tetragonal CaO6PbSrTi (space group I-4, no. 82), -2.25% biaxial strain in the (001) plane
functional: PBEsol
a-axis lattice constant: 5.464 Å
length of lattice vector c: 8.299 Å
mass per unit volume: 6.418 g/cm³
mean nearest-neighbour distance: 2.064 Å
shortest bond length from Ti to its first coordination sphere: 1.920 Å
distance from Ti to its farthest first-shell neighbor: 1.979 Å

monoclinic Al4Mg3 (space group C2/m, no. 12), -1% biaxial strain in the (001) plane
functional: LDA
a-axis lattice constant: 9.682 Å
unit cell dimension b: 2.915 Å
length of lattice vector c: 8.897 Å
mass per unit volume: 2.402 g/cm³
mean nearest-neighbour distance: 2.893 Å
shortest bond length from Al to its first coordination sphere: 2.875 Å